Computed values

Within r2SCAN+rVV10, monoclinic SnGeSeTe (P2_1/m, monoclinic) is found to have a shortest Te nearest-neighbour distance of 2.786 Å and a largest Te–ligand distance in the first coordination shell of 2.919 Å.
Within r2SCAN+D3(BJ), monoclinic GaTe (C2/m) is found to have a shortest Te nearest-neighbour distance of 2.642 Å and a largest Te–ligand distance in the first coordination shell of 2.687 Å.
monoclinic Ag2CdGeSe2Te2 (C2, monoclinic) was studied in DFT-r2SCAN, where its shortest Te nearest-neighbour distance equals 2.616 Å and its largest Te–ligand distance in the first coordination shell equals 2.857 Å.
monoclinic Sb4Se4TeS (P2/m, monoclinic) was studied in r2SCAN+D3(BJ), where its shortest Te nearest-neighbour distance equals 3.044 Å and its largest Te–ligand distance in the first coordination shell equals 3.097 Å.